orthorhombic Cu2 K1 Se4 Ta1 (space group Ama2, orthorhombic) | r2SCAN+rVV10 | abs(CQ) for Ta 499 MHz | highest NQR transition frequency for Ta 107 MHz
monoclinic Au6 Ge1 Zn2 (space group C2/m, monoclinic) | r²SCAN | abs(CQ) for Ge 48.1 MHz | highest NQR transition frequency for Ge 7.81 MHz